Computed values

## IGZO (R3m), As_In, ordered cell, neutral defect density 1e20 cm⁻³
HSE06 (partly with r2SCAN force constants) + T-matrix and Boltzmann transport results
remark: the same calculation in r2SCAN missed its lab check; the real, disordered material conducts heat much less well
average phonon-defect relaxation rate 1/τ at 3 THz, mass mismatch only: 10 ns⁻¹

## alpha-Ga2O3 (R-3c), Cu on Ga's site, neutral, 2 unpaired electrons, 1e20 defects/cm³
PBEsol (partly with r2SCAN force constants) + T-matrix and Boltzmann transport results
remark: the same calculation in r2SCAN missed its lab check; leaves out scattering by the defect's spin or reorientation
average phonon-defect relaxation rate 1/τ at 1.5 THz, mass mismatch only: 0.0023 ns⁻¹
average phonon-defect relaxation rate 1/τ at 2 THz, mass mismatch only: 0.0080 ns⁻¹
average phonon-defect relaxation rate 1/τ at 3 THz, mass mismatch only: 0.062 ns⁻¹
average phonon-defect relaxation rate 1/τ at 4 THz, mass mismatch only: 0.47 ns⁻¹
average phonon-defect relaxation rate 1/τ at 6 THz, mass mismatch only: 0.86 ns⁻¹
average phonon-defect relaxation rate 1/τ at 8 THz, mass mismatch only: 1.1 ns⁻¹

## wurtzite ZnO (P63mc), Ru on Zn's site, charge +2, no free-carrier scattering, 1e20 defects/cm³
r2SCAN + T-matrix and Boltzmann transport results
remark: this method missed its lab check on dopants that give free carriers; the longest shear waves are probably too slow
average phonon-defect relaxation rate 1/τ at 0.5 THz, mass mismatch only: 0.0038 ns⁻¹
average phonon-defect relaxation rate 1/τ at 1 THz, mass mismatch only: 0.062 ns⁻¹

## zinc-blende ZnSe (F-43m), Sb_Se, defect charge -1, concentration 1e20 cm⁻³, carrier-phonon scattering not included
r2SCAN + T-matrix and Boltzmann transport results
remark: this method missed its lab check on dopants that give free carriers; the change in the bonds probably reaches beyond the atoms calculated
average phonon-defect relaxation rate 1/τ at 0.5 THz, mass mismatch only: 0.0078 ns⁻¹
average phonon-defect relaxation rate 1/τ at 1 THz, mass mismatch only: 0.18 ns⁻¹
average phonon-defect relaxation rate 1/τ at 1.5 THz, mass mismatch only: 1.9 ns⁻¹
average phonon-defect relaxation rate 1/τ at 2 THz, mass mismatch only: 6.2 ns⁻¹
average phonon-defect relaxation rate 1/τ at 3 THz, mass mismatch only: 3.3 ns⁻¹